Calculated properties

1. an O vacancy in amorphous InGaZnO4 of low density (4.75 g/cm³), 168-atom sample no. 4, Fermi level at the conduction band minimum, against ½O2: HSE06 (relaxed in HSE06) (remark: a learned potential made the glass; not checked against measurements; corrected for the glass's own relaxation) minimum formation energy among the sites for charge 0 2.37 eV